Calculated properties

Formula	Symmetry	Case	Theory	Remark	Result
α-PbO2-type TiO2 with 1 Sc for Ti and 1 P for Ti in 16 formula units	-	lowest arrangement found, stress-free, space group P1	r2SCAN+rVV10	not checked against measurements; the α-PbO2-type cell's phonons weren't tested	shortest lattice constant 4.541 Å; middle lattice constant 4.863 Å; longest lattice constant 5.563 Å; volume per formula unit 30.71 Å³; largest displacement from an ideal site 0.58 Å
amorphous In-Ga-Zn-O (In:Ga:Zn = 4:1:1)	-	O atom (neighbours Ga at 1.88 Å (which has 4 O), Ga at 1.98 Å (4 O), Zn at 2.10 Å (4 O), In at 2.18 Å (5 O); 2.41 Å from the defect) at an O vacancy holding one H (charge +1; as H on metal; the missing O was bonded to 2 In, 1 Ga and 1 Zn; nearest metals Ga at 1.6 Å, Zn at 2.1 Å, In at 2.4 Å, In at 2.5 Å and Ga at 3.2 Å)	HSE06 on r2SCAN geometries	such values missed their lab check; a learned potential made the glass	quadrupole coupling C_Q of ¹⁷O 2.00 MHz; field-gradient asymmetry η 0.45
(0001)-oriented AlN with three-quarters of a monolayer of fluorine atoms, referenced to the topmost aluminum layer	-	surface Al atom (bonded to F and 3 N; 1.7 Å below the adsorbate-free surface's top heavy atom) beside intact adsorbed AlMe2Cl, coverage 1.00 per nm²	PBEsol ΔSCF on r2SCAN+rVV10 geometries	its lab check passed, but had no case like this; the slab has an unscreened polarization field; the slab's own field lowers the top's lines by roughly 0.55 eV against the substrate's; at best metastable, as a reacted form is lower; a bond of the surface opens	core-level Al 2p3/2 binding-energy shift (relative to the substrate's own line) -0.24 eV
zinc-blende AsGa	F-43m, cubic	H<sub>i</sub>–Se<sub>As</sub> complex, in its lowest form at each charge	DFT-HSE06	the pair may not be bound	change in formation energy at a hydrostatic volume change of -1.5% (charge +2, Fermi level at the valence band top) 126 meV; change in formation energy at a hydrostatic volume change of +1.5% (charge +2, Fermi level at the valence band top) -122 meV; change in formation energy at -2% biaxial strain in the (001) plane in the most favourable orientation (charge +2, Fermi level at the valence band top) 336 meV; change in formation energy at +2% biaxial strain in the (001) plane in the most favourable orientation (charge +2, Fermi level at the valence band top) 76 meV; change in formation energy at -1% strain under uniaxial stress along [110] in the most favourable orientation (charge +2, Fermi level at the valence band top) 150 meV; change in formation energy at +1% strain under uniaxial stress along [110] in the most favourable orientation (charge +2, Fermi level at the valence band top) 4 meV
baddeleyite-type HfO<sub>2</sub>	-	Ta<sub>Hf</sub>–Ba<sub>Hf</sub> complex, net spin 1 μB at charge 0 and 0 μB at charge -1, in a metastable form at charge -1	DD-r2SCAN	one charge is never the lowest (negative U); such values missed their lab check	emission width at 0 K (electron capture at charge 0) 0.56 eV
4H-CSi	-	Ge<sub>Si</sub>–Al<sub>Si</sub> complex, 4H polytype, charge 0, spin 1/2, on the hexagonal site of Si and the hexagonal site of Si, about C1 symmetry, nucleus: C with 4 Si at 1.89 to 1.90 Å, 3.0 Å from the atom with the most spin	DFT-HSE06	probably depends on the cell's size	principal ¹³C hyperfine value (smallest in size) -2.40 MHz; principal ¹³C hyperfine value (middle in size) -2.48 MHz; principal ¹³C hyperfine value (largest in size) 25.6 MHz; core-polarization part of the isotropic ¹³C hyperfine coupling -10.8 MHz
amorphous SiO2 with one OH group to six Si (modelled as Si36O75H6)	-	reaction Si-O + CH3OH → Si-OCH3 + H-O of one molecule with one Si-O bond, at one 1.64 Å bond picked as typical, with the attacked Si bonded to 4 O, and the leaving O to 2 Si at an angle of 132° to the bond	PBE0-D3(BJ) on r2SCAN+rVV10 geometries	the glass is a bond-switching model	calculated gap of the cell at Γ (before the molecule comes) 8.26 eV; calculated gap of the cell at Γ (with the molecule beside it, before it reacts) 6.71 eV; calculated gap of the cell at Γ (in the product) 7.38 eV
alpha-Al2O3	R-3c	Ga on Al's site next to a vacancy of Al, charge 0, spin 3/2, about C1 symmetry, nucleus: Al with 6 O at 1.82 to 1.98 Å, 4.69 Å from the atom with the most spin, mean of 2 alike	r2SCAN on HSE06 geometries	a state with opposed spins is lower; the ground state is unsure; the isotropic part lacks core polarization	isotropic ²⁷Al hyperfine coupling a -7.20 MHz; axial ²⁷Al hyperfine coupling b (A∥ = a + 2b) 0.41 MHz
N on O's site near the interface of amorphous SiO2 on amorphous InGaZnO4	-	1.3 Å into the amorphous InGaZnO4 from interface 1	DFT-r2SCAN	one site in one model; a metastable level in HSE06; the glass itself may hold the carrier; the same calculation in HSE06 missed its lab check	transition level above valence band of amorphous InGaZnO4 (+1/0) 0.33 eV
low-density amorphous structure of InGaZnO<sub>4</sub> at 5.53 grams per cubic centimetre	-	Ga atom (bonded to 4 O; 3.43 Å from the defect) at an O vacancy with one H 2.7 Å away (charge -1; as H on metal; the missing O was bonded to 1 Ga and 2 Zn; the metals nearest to the vacant site are Ga at 1.4 Å, Zn at 1.8 Å, Ga at 2.9 Å, Zn at 3.4 Å and Ga at 3.7 Å)	DFT-r2SCAN	such values missed their lab check; a learned potential made the glass; metals trap two of the electrons, and in HSE06 such forms are almost never as stable as charge +1	quadrupole coupling C_Q of ⁷¹Ga -16.4 MHz; field-gradient asymmetry η 0.11
*SiHN(C(CH<sub>3</sub>)(NCH<sub>3</sub>))(CH<sub>3</sub>) → *Me-amd + *SiH on CoSi<sub>2</sub>(110) (Co/Si-term.)	-	Me-amd: N,N'-dimethylacetamidinate	optB88-vdW//rev-vdW-DF2	not checked against measurements	reaction energy (each species adsorbed separately) -0.41 eV
gaseous Sn(OH)(Me-amd)	-	name: (N,N'-dimethylacetamidinato)(hydroxo)tin	binary-encounter-Bethe (BEB) theory on G0W0 levels//ωB97X-D3(BJ)	not checked against measurements	electron-impact ionization rate coefficient (Maxwellian electrons, kT = 2 eV) 9.1e-16 m³/s; electron-impact ionization rate coefficient (Maxwellian electrons, kT = 3 eV) 5.9e-15 m³/s; electron-impact ionization rate coefficient (Maxwellian electrons, kT = 5 eV) 3.3e-14 m³/s; electron-impact ionization rate coefficient (Maxwellian electrons, kT = 10 eV) 1.6e-13 m³/s
dangling bond of N3≡Ga• type near the Al<sub>0.25</sub>Ga<sub>0.75</sub>N(0001)/Al<sub>2</sub>O<sub>3</sub> interface	-	0.9 Å into the Al0.25Ga0.75N from interface 1, the Ga face, (0001), of Al0.25Ga0.75N against Al2O3, total charge 0, reaction: Ga• + HF → Ga-F + H	DFT-HSE06	one path at one site in one model; not checked against measurements	reaction energy from separated reactants to separated products 0.49 eV
interstitial Y in organosilicate glass (SiCOH), CH3/Si = 1/3	-	charge 0, mean over cells' lowest sites	HSE06 on r2SCAN geometries	not checked against measurements; the glass is a bond-switching model	solution energy (against a free Y atom) -3.32 eV
Ti2CN	I41/amd	Li migration by the interstitial mechanism, an ordered alloy	DFT-r2SCAN	not checked against measurements	migration barrier (along [100]) 1.49 eV; migration barrier (in all three dimensions) 1.57 eV; solution energy at the highest saddle (against bulk Li) 5.54 eV
the gas-phase abstraction RuF5 + CH3 → RuF4 + CH3F	-	-	CCSD(T)//ωB97X-D3(BJ)	the same calculation in ωB97M-V missed its lab check on transition metals' reaction enthalpies	reaction enthalpy at 298 K -224.0 kJ/mol
ferroelectric LiTaO3	R3c	Bi on Ta's site	DFT-HSE06	-	distance from the Bi atom to its nearest neighbour, O (charge 0) 2.03 Å; displacement of the Bi atom from the lattice site (charge 0) 0.04 Å; distance from the Bi atom to its nearest neighbour, O (charge -2) 2.21 Å; displacement of the Bi atom from the lattice site (charge -2) 0.08 Å
Al<sub>3</sub>Ru<sub>2</sub>	I4/mmm, tetragonal	freestanding [100]-oriented nanowire, 0.63 nm in diameter,, 7 atoms per repeat, as Al4Ru3, 300 K, current along the wire	PBEsol + non-self-consistent spin-orbit coupling on rescaled r2SCAN geometries	not checked against measurements; its moments gain little, and may vanish with more k-points; run without spin, though it may be magnetic	ballistic conductance 3.66 G₀; ballistic conductance per cross-sectional area 0.924 ×10¹⁵ S/m²; ratio to the bulk's ballistic conductance per area 1.88; ratio to the bulk's conductivity (at the same constant relaxation time) 0.917
amorphous In-Ga-Zn-O (In:Ga:Zn = 1:4:1)	-	O atom (neighbours Ga at 1.80 Å (which has 4 O), Ga at 1.81 Å (4 O), Ga at 2.00 Å (4 O); 2.34 Å from the defect) at interstitial H (charge -1; as H on metal; nearest metals Ga at 1.6 Å, Zn at 1.8 Å, Ga at 2.8 Å, Ga at 2.9 Å and Ga at 3.0 Å)	DFT-r2SCAN	not checked against measurements; a learned potential made the glass; usually not the lowest form at this charge; without the cell's charged background, about 0.2 eV higher per unit of positive charge; with the core hole its sign may differ	initial-state O 1s binding-energy shift (relative to its element's mean in the defect-free film) -0.33 eV; initial-state O 1s binding-energy shift (relative to the same atom without the defect) -0.95 eV
orthorhombic Bi<sub>2</sub>O<sub>9</sub>SrTa<sub>2</sub>	Cmc2<sub>1</sub>, orthorhombic	Ir<sub>Ta</sub> defect	DFT-HSE06	-	distance from the Ir atom to its nearest neighbour, O (charge +4) 1.77 Å; displacement of the Ir atom from the lattice site (charge +4) 0.10 Å; distance from the Ir atom to its nearest neighbour, O (charge +1) 1.82 Å; displacement of the Ir atom from the lattice site (charge +1) 0.09 Å; distance from the Ir atom to its nearest neighbour, O (charge 0) 1.82 Å; displacement of the Ir atom from the lattice site (charge 0) 0.08 Å
amorphous In-Ga-Zn-O (In:Ga:Zn = 3:1:1)	-	In atom (bonded to 5 O; 3.72 Å from the defect) at interstitial H (charge -1; as H on metal; nearest metals In at 1.8 Å, In at 2.0 Å, Ga at 3.2 Å, Zn at 3.3 Å and Ga at 3.5 Å)	DFT-r2SCAN	not checked against measurements; a learned potential made the glass; usually not the lowest form at this charge; without the cell's charged background, about 0.2 eV higher per unit of positive charge; with the core hole its sign may differ	initial-state In 1s binding-energy shift (relative to its element's mean in the defect-free film) -0.11 eV; initial-state In 1s binding-energy shift (relative to the same atom without the defect) 0.00 eV
ordered Hf<sub>0.5</sub>Zr<sub>0.5</sub>O<sub>2</sub>	Pc, monoclinic	Sr<sub>Hf</sub>–C<sub>O</sub> complex, polar orthorhombic phase, Hf and Zr in alternate (001) planes, charge 0, at a 3-fold site of O, C1 symmetry, atom: the defect's C, with 2 O and 2 Zr as neighbours	DFT-r2SCAN	the structure may be metastable in r2SCAN	on-site force constant (stiffest axis, with all other atoms held) 33.3 eV/Å²; on-site force constant (middle axis, with all other atoms held) 15.2 eV/Å²; on-site force constant (softest axis, with all other atoms held) 12.3 eV/Å²
amorphous In-Ga-Zn-O (In:Ga:Zn = 1:3:2)	-	O atom (neighbours Ga at 1.82 Å (which has 4 O), Zn at 1.91 Å (4 O), Zn at 1.94 Å (4 O); 2.64 Å from the defect) at interstitial H (charge -1; as H on metal; nearest metals Zn at 1.6 Å, Ga at 1.9 Å, Ga at 2.7 Å, Zn at 2.7 Å and Zn at 3.6 Å)	HSE06 ΔSCF on r2SCAN geometries	not checked against measurements; a learned potential made the glass; usually not the lowest form at this charge; without the cell's charged background, about 0.2 eV higher per unit of positive charge	core-level O 1s binding-energy shift (relative to its element's mean in the defect-free film) -0.83 eV
β-Mo<sub>2</sub>N, clean (001) surface	-	ordered monolayer of the carboxylic acid C9H18O2 (R-COOH → RCOO* + ½ H2, R = octyl), 5.54 molecules per nm², 1 per cell	r2SCAN+rVV10 on rev-vdW-DF2 geometries	not checked against measurements; r2SCAN+rVV10's magnetism here may be an artefact	work function of the uncoated surface 3.81 eV
Si<sub>2</sub>Ti	Fddd, orthorhombic	self-supporting film (orientation (001), thickness 1.07 nm), with a the shortest axis and c the longest, 5 atomic layers, with 5.1 Cl atoms/nm² adsorbed in an ordered layer on the top face, 300 K, current along [100]	RPBE on rescaled r2SCAN geometries	not checked against measurements	ballistic conductance per width (Fermi level shifted by -0.2 eV) 6.82 G₀/nm; ballistic conductance per width (Fermi level shifted by -0.1 eV) 6.16 G₀/nm; ballistic conductance per width (Fermi level shifted by +0.1 eV) 5.84 G₀/nm; ballistic conductance per width (Fermi level shifted by +0.2 eV) 6.91 G₀/nm
P42/nmc ZrO<sub>2</sub> containing 3.12 cation% La, 3.12 cation% Sc and compensating vacancies on 1.56% of O sites	-	stress-free, one quasi-random Zr30LaScO63 cell	r2SCAN+rVV10	not checked against measurements	shortest edge of the pseudocubic cell 5.102 Å; middle edge of the pseudocubic cell 5.105 Å; longest edge of the pseudocubic cell 5.197 Å
am-In<sub>2</sub>O<sub>3</sub>	-	O atom (bonded to 3 In; 2.36 Å from the defect) at interstitial H (charge +1; as a hydroxyl; nearest metals In at 2.5 Å, In at 2.6 Å, In at 2.6 Å, In at 3.0 Å and In at 3.4 Å)	LAK on r2SCAN geometries	such values missed their lab check; a learned potential made the glass; the sign means little, as η is near 1	quadrupole coupling C_Q of ¹⁷O 4.23 MHz
m-O<sub>2</sub>Zr	-	O<sub>i</sub> defect, net spin 0 μB at charge 0 and 1 μB at charge -1	DFT-r2SCAN	a lower electronic state was found; one charge is never the lowest (negative U); one vibration describes it poorly; the host also self-traps holes; such barriers missed their lab check, and real ones can be far lower	classical capture barrier from the configuration-coordinate curves (hole capture at charge -1) 0.03 eV
sublimation of 2 Dy(C<sub>5</sub>H<sub>5</sub>)<sub>2</sub>Cl(s) to Dy<sub>2</sub>C<sub>20</sub>Cl<sub>2</sub>H<sub>20</sub>(g)	-	chain structure, space group P212121, 4 formula units per primitive cell	PBE0-D4//rev-vdW-DF2	the same calculation in rev-vdW-DF2 missed its lab check on differences between like compounds	static sublimation energy (no vibrations) 134.5 kJ/mol; sublimation enthalpy at 298 K 128.3 kJ/mol
(110) surface of molybdenum, initially bare, with 21.5 hydrogen atoms added per square nanometer	-	recoil ejection of Mo from the surface, kick along the outward normal to the Mo atom, which has 10 Mo-Mo and 4 Mo-H bonds to the surface and lies 1.17 Å below the highest atom, 0.84 nm² cell at 0 K	r2SCAN+rVV10 on r2SCAN geometries	the same calculation in r2SCAN missed its lab check on differences between elements' cohesive energies	frozen-atom removal energy (to take neutral Mo far away with every atom frozen) 9.66 eV
the reaction CH3OH* → CH3O* + H* on Ru(0001) precovered with 2.5 acac per nm²	-	1.59 nm² cell, acac: acetylacetonate	RPBE//rev-vdW-DF2	not checked against measurements	reaction energy (each species adsorbed separately) -0.79 eV
a-Si<sub>2</sub>N<sub>2</sub>O slab carrying 1.7 NH<sub>2</sub>, 3.4 OH and 3.4 NH per nm² of surface	-	etch step (*N)(*O)2Si(NH2) + HCl(g) → (*N)(*O)SiCl(NH2) + *OH (HCl breaking the Si-O back bond), at the Si that starts bonded to O at 1.63, O at 1.64, N at 1.71 and N at 1.72 Å, whose 1.63 Å bond breaks, 1.18 nm² cell	r2SCAN+rVV10	its edge-sharing tetrahedra may be unusually reactive; one patch of a glass that a learned potential made; one site of one small amorphous model; the surface is metastable, as it has a lower form	change in the cell's outward dipole (with the products adsorbed, from the surface before the step) -0.24 e Å